Experimentally, unstrained SrF2 (fluorite, Fm-3m) has an electronic permittivity of 2.07 (80 K). Within PBE, cubic SrF2 in Fm-3m (+0.5% biaxial strain in the (110) plane) is found to have a lowest zone-center optical phonon frequency (negative if imaginary) of 188.8 1/cm and an average high-frequency dielectric constant of 2.211.
3C-SiC in F-43m, no. 216 ((001) in-plane biaxial strain of +3%, no out-of-plane cell relaxation) was studied in Tersoff (force field), where its lowest zone-center optical phonon frequency (negative if imaginary) equals 893.0 1/cm.
Li2SnWO6 in R3, no. 146 was studied in PET-OMat-S (machine-learned potential), where its lowest zone-center optical phonon frequency (negative if imaginary) equals 136.9 1/cm.
AlB2-type HfB2 in P6/mmm (+2.4% biaxial strain in the (0001) plane, other dimensions held) was studied in LDA, where its lowest zone-center optical phonon frequency (negative if imaginary) equals 439.6 1/cm.
Within r2SCAN, SnGe3 in P-4m2, no. 115 (under biaxial strain of +2% in the (100) plane) is found to have a lowest zone-center optical phonon frequency (negative if imaginary) of 69.50 1/cm.
L10 NiFe (uniaxially strained by -1.5% along [001]) was studied in CHGNet 0.3.0 (machine-learned potential), where its lowest zone-center optical phonon frequency (negative if imaginary) equals 124.8 1/cm.
Experiment gives WS2 (3R, R3m) at ambient pressure an electronic permittivity of 6.8 (along c, 77 K, derived from reflectance at 0.83 um, liquid-nitrogen temperature). Within PBE+D3(BJ), WS2 in P63/mmc, no. 194 (at p = 2 GPa) is found to have a lowest zone-center optical phonon frequency (negative if imaginary) of 35.93 1/cm and an average high-frequency dielectric constant of 12.08.
MnCoB8 in P2/m was studied in SevenNet-l3i5 (machine-learned potential), where its lowest zone-center optical phonon frequency (negative if imaginary) equals 141.6 1/cm.
Within r2SCAN+rVV10, CrB-type NiB is found to have a lowest zone-center optical phonon frequency (negative if imaginary) of 207.6 1/cm.
Ag2AlGaSe4 in I-4, no. 82 was studied in LDA, where its lowest zone-center optical phonon frequency (negative if imaginary) equals 28.13 1/cm.
NiAl in P-6m2, no. 187 was studied in PBE, where its lowest zone-center optical phonon frequency (negative if imaginary) equals 214.4 1/cm.
ThTi2O6 in C2/c, no. 15 (+1% strain along [010], no Poisson relaxation) was studied in r2SCAN, where its lowest zone-center optical phonon frequency (negative if imaginary) equals 70.67 1/cm, its average high-frequency dielectric constant equals 5.230 and its directionally averaged long-wavelength refractive index equals 2.287.
Within PBEsol, CsBrF6 in R-3, no. 148 (uniaxially strained by -1.5% along [0001]) is found to have a lowest zone-center optical phonon frequency (negative if imaginary) of 38.80 1/cm, an average high-frequency dielectric constant of 2.410, a directionally averaged long-wavelength refractive index of 1.552 and a n_e − n_o of 0.027.
Within PET-OMAD-S (machine-learned potential), ScAlN2 in P-3m1, no. 164 ((0001) in-plane biaxial strain of +1.5%, no out-of-plane cell relaxation) is found to have a lowest zone-center optical phonon frequency (negative if imaginary) of 117.3 1/cm.
Within PBEsol, SbAl2P3 in P3m1 is found to have a lowest zone-center optical phonon frequency (negative if imaginary) of 19.02 1/cm.
purple gold (AuAl2) (+1% strain along [111], no Poisson relaxation) was studied in r2SCAN, where its lowest zone-center optical phonon frequency (negative if imaginary) equals 223.5 1/cm.
Within PBE, rhombohedral Sb in R-3m (-2.25% uniaxial strain along [1-100], other dimensions held) is found to have a lowest zone-center optical phonon frequency (negative if imaginary) of 100.0 1/cm.
Na3LiI4 in P-43m, no. 215 was studied in vdW-DF, where its lowest zone-center optical phonon frequency (negative if imaginary) equals 40.31 1/cm.
1T-PtSe2 in P-3m1, no. 164 (uniaxially strained by -3% along [1-100]) was studied in PBE+D3(BJ), where its lowest zone-center optical phonon frequency (negative if imaginary) equals 155.4 1/cm.
Within PBEsol, ScInGaBN4 in P2/m is found to have a lowest zone-center optical phonon frequency (negative if imaginary) of -92.45 1/cm and an average high-frequency dielectric constant of 7.120.
Li2AgSn in Fm-3m, no. 225 was studied in LDA, where its lowest zone-center optical phonon frequency (negative if imaginary) equals 88.41 1/cm.
SiGe in R-3m (+1% biaxial strain in the (0001) plane) was studied in PBE, where its lowest zone-center optical phonon frequency (negative if imaginary) equals 84.93 1/cm.
Within r2SCAN, VW3 in Cmmm is found to have a lowest zone-center optical phonon frequency (negative if imaginary) of 99.33 1/cm.
Within PET-MAD-S 1.6 (machine-learned potential), Hf2Rh in I4/mcm, no. 140 is found to have a lowest zone-center optical phonon frequency (negative if imaginary) of 67.45 1/cm.
Cu2O in Pn-3m, no. 224 was studied in MACE-MPA-0+D3(BJ) (machine-learned potential), where its lowest zone-center optical phonon frequency (negative if imaginary) equals 50.51 1/cm.
TiGeO4 in Cmmm, no. 65 (under biaxial strain of -1% in the (100) plane) was studied in PBE, where its lowest zone-center optical phonon frequency (negative if imaginary) equals 62.82 1/cm.
Within PBEsol, YbC6 in P63/mmc, no. 194 (under biaxial strain of -2.25% in the (0001) plane) is found to have a lowest zone-center optical phonon frequency (negative if imaginary) of 56.60 1/cm.
Within rVV10, BN in P63/mmc (+1% biaxial strain in the (0001) plane) is found to have a lowest zone-center optical phonon frequency (negative if imaginary) of 35.53 1/cm.
Within PBE+D3(BJ), CdI2-type SnSe2 (under biaxial strain of +1.2% in the (0001) plane) is found to have a lowest zone-center optical phonon frequency (negative if imaginary) of 126.1 1/cm.
Within PET-MAD-S 1.6 (machine-learned potential), Y2F3Cl3 in P-6m2, no. 187 is found to have a lowest zone-center optical phonon frequency (negative if imaginary) of -149.4 1/cm.
Within PBE, RuNiSi in F-43m, no. 216 is found to have a lowest zone-center optical phonon frequency (negative if imaginary) of 209.3 1/cm.
Cd2SeTe in P3m1, no. 156 (under biaxial strain of +2.25% in the (0001) plane) was studied in SevenNet-l3i5 (machine-learned potential), where its lowest zone-center optical phonon frequency (negative if imaginary) equals 30.97 1/cm.